First-principles data

GaAl2P2Sb (space group #119), -1.2% uniaxial strain along [001] / r2SCAN / energy difference ΔE with respect to the unstrained lattice: 0.891 meV per atom / uniaxial normal stress (compression negative): -0.994 GPa
Au2SnSb (gold tin antimonide) (space group #166), +1.5% biaxial strain in the (11-20) plane, other dimensions held / PET-OMat-S (machine-learned potential) / energy difference ΔE with respect to the unstrained lattice: 4.689 meV per atom / average of the two in-plane principal stresses (tension taken as positive): 2.014 GPa
MgTe (space group F-43m), -3% biaxial strain in the (111) plane, other dimensions held / PET-OMAD-S (machine-learned potential) / energy difference ΔE with respect to the unstrained lattice: 15.32 meV per atom / average of the two in-plane principal stresses (tension taken as positive): -2.627 GPa
LiSb3O4Cl2 (space group #38), +3% biaxial strain in the (100) plane / MACE-MPA-0 (machine-learned potential) / energy difference ΔE with respect to the unstrained lattice: 9.446 meV per atom / average of the two in-plane principal stresses (tension taken as positive): 2.824 GPa
hexagonal-diamond germanium, +2.4% biaxial strain in the (0001) plane, other dimensions held / Tersoff (force field) / energy difference ΔE with respect to the unstrained lattice: 15.04 meV per atom / average of the two in-plane principal stresses (tension taken as positive): 4.204 GPa
half-Heusler ZrNiGe, -1.5% biaxial strain in the (001) plane / SG4 / energy difference ΔE with respect to the unstrained lattice: 7.348 meV per atom / average of the two in-plane principal stresses (tension taken as positive): -4.753 GPa
CeFeGe3 (cerium iron germanide) (space group #107), -2% uniaxial strain along [001] / LDA / energy difference ΔE with respect to the unstrained lattice: 3.480 meV per atom / uniaxial normal stress (compression negative): -2.722 GPa
La2Ag2O5 (lanthanum silver oxide) (space group #12), -1.5% biaxial strain in the (100) plane / r2SCAN (remark: doubtful) / energy difference ΔE with respect to the unstrained lattice: 4.706 meV per atom
SrAl2C2 (strontium aluminum carbide) (space group #164), +2.4% biaxial strain in the (0001) plane, other dimensions held / LDA / energy difference ΔE with respect to the unstrained lattice: 15.38 meV per atom / average of the two in-plane principal stresses (tension taken as positive): 7.189 GPa
Ag2Al2STeSe2 (space group C2), +1% biaxial strain in the (001) plane, other dimensions held / PET-OMAD-S (machine-learned potential) / energy difference ΔE with respect to the unstrained lattice: 1.877 meV per atom / average of the two in-plane principal stresses (tension taken as positive): 1.205 GPa
ordered BeS0.5Se0.5 (space group #122), +1.6% uniaxial strain along [100] / PBEsol / energy difference ΔE with respect to the unstrained lattice: 1.341 meV per atom / uniaxial normal stress (compression negative): 1.795 GPa
NaLi2BiI6 (space group R3), -1.5% biaxial strain in the (0001) plane / r2SCAN / energy difference ΔE with respect to the unstrained lattice: 1.589 meV per atom / average of the two in-plane principal stresses (tension taken as positive): -0.480 GPa
LiY2AuO2Te2 (space group #115), +2.4% uniaxial strain along [100], other dimensions held / PET-OMat-S (machine-learned potential) / energy difference ΔE with respect to the unstrained lattice: 4.715 meV per atom / uniaxial normal stress (compression negative): 2.961 GPa
stannite-type Cu2HgGeS4, -2.25% uniaxial strain along [110] / PBEsol / energy difference ΔE with respect to the unstrained lattice: 2.685 meV per atom / uniaxial normal stress (compression negative): -1.951 GPa
In4NPAs2 (space group P3m1), -1.5% biaxial strain in the (10-10) plane / HSE06 / energy difference ΔE with respect to the unstrained lattice: 4.126 meV per atom / average of the two in-plane principal stresses (tension taken as positive): -1.847 GPa
zinc gallate spinel, -1.5% uniaxial strain along [111], other dimensions held / PBEsol / energy difference ΔE with respect to the unstrained lattice: 2.470 meV per atom / uniaxial normal stress (compression negative): -5.129 GPa